C6H8Cl2CuN4 in No. 2
functional: r2SCAN+rVV10
saturation magnetic polarisation J_s: 0.054 T

ReTlF6 in No. 166
functional: DFT-r2SCAN
saturation magnetic polarisation J_s: 0.17 T

U3Pb2S8 in No. 12
functional: r2SCAN+rVV10
saturation magnetic polarisation J_s: 0.19 T
spin polarisation at the Fermi level: 100 %

Fe6MgP4 in No. 187
functional: DFT-r2SCAN
saturation magnetic polarisation J_s: 0.51 T
spin polarisation at the Fermi level: -44 %

PuLiRbBr5 in No. 15
functional: r2SCAN+rVV10
saturation magnetic polarisation J_s: 0.21 T

Mg5EuAs4 in No. 164
functional: DFT-r2SCAN
saturation magnetic polarisation J_s: 0.36 T
spin polarisation at the Fermi level: 100 %

tetragonal Mn3Ge in I4/mmm
functional: DFT-r2SCAN
saturation magnetic polarisation J_s: 0.27 T
spin polarisation at the Fermi level: -57 %
expt.: saturation magnetisation 0.09 T (D0_22, 298 K)

Pu3CrK4S8 in No. 166
functional: r2SCAN+rVV10
saturation magnetic polarisation J_s: 0.52 T

Na6CoF8 in Fm-3m
functional: r2SCAN+U
saturation magnetic polarisation J_s: 0.18 T

Pu3LiK4O8 in No. 166
functional: DFT-r2SCAN
saturation magnetic polarisation J_s: 0.58 T
spin polarisation at the Fermi level: 100 %

Ir2CoCr in No. 25
functional: DFT-r2SCAN
saturation magnetic polarisation J_s: 0.071 T
spin polarisation at the Fermi level: -40 %

Mn5Nb(PO4)6 in P1
functional: r2SCAN+U
saturation magnetic polarisation J_s: 0.15 T